Computed values

r²SCAN gives Sr2NiN2 [I4/mmm] a maximum local spin magnetic moment μ_spin within a sphere of 1.06 μB.
r²SCAN gives Ca3Fe2Ge4 [C2/m] a maximum local spin magnetic moment μ_spin within a sphere of 2.68 μB.
r²SCAN predicts that Ce2Pt2Cd [P4/mbm] has a maximum local spin magnetic moment μ_spin within a sphere of 0.85 μB and a ΔE (lowest non-altermagnetic order minus lowest altermagnetic order) of -40 meV per magnetic atom.
r²SCAN+rVV10 predicts that PbGdCuSe3 [Cmcm] has a maximum local spin magnetic moment μ_spin within a sphere of 6.98 μB, a mean spin splitting ⟨ΔEs⟩ of the filled bands (topmost 1 eV) of 0.010 eV, an average spin splitting within 1 eV above the conduction band minimum of 0.015 eV and a ΔE (lowest non-altermagnetic order minus lowest altermagnetic order) of 0.0 meV per magnetic atom.